Formula; System; Functional; Remark; Infrared intensity (per cell, field normal to the surface) [km/mol]
α-cristobalite SiO2(101) with 4.9 single silanols per nm²; "band of the C-O stretch of CO bonded to Ru (the lower in wavenumber of 2 such; one mode per cell) at the reacting site after the step O-Ru(C5H5)(CO)2* + H2O → O-Ru(OH)(CO)2* + CpH (earlier: RuCpEt(CO)2 binds at O-H and loses Et as C2H6), 1.6 nm² cell"; rev-vdW-DF2; "not checked against measurements; the product may have lower forms"; 92